Simulation summary

| Compound | Functional | E<sub>v</sub>(film) - E<sub>v</sub>(substrate) [eV] | E<sub>c</sub>(film) - E<sub>c</sub>(substrate) [eV] |
|---|---|---|---|
| cubic ZnS (110) with a tetragonal CsAuCl<sub>3</sub> (112) overlayer | r2SCAN+rVV10 with HSE06 band edges | -0.338 | -2.90 |